Computed values

Formula  Case  Method  Remark  Specific surface energy (mean of both faces, relative to the crystal and free HF at 0 K) [J/m²]  E_form from bulk monoclinic P21/c and free molecular HF at 0 K [meV per cation]  ΔE_bulk of the parent phase relative to the m-phase (P21/c) [meV per cation]
vacuum-separated HfO2 (001) slab containing 6 cation planes and constructed from the non-centrosymmetric orthorhombic structure (space group Pca2_1)  P along c, 1 F⁻ added to the P+ surface and 1 H⁺ to the P− surface per 26 Å²  LDA on r2SCAN+rVV10 geometries  not checked against measurements  1.3  410.6  48.6